Simulation summary

With MACE-MPA-0 (machine-learned potential), we obtain for ZrPr₂O₂ (I4/mmm, tetragonal) a ΔE_f of -1.8 eV atom⁻¹.

With PBEsol, we obtain for CdPtAu6 (I4/mmm) a ΔE_f of -0.1 eV atom⁻¹.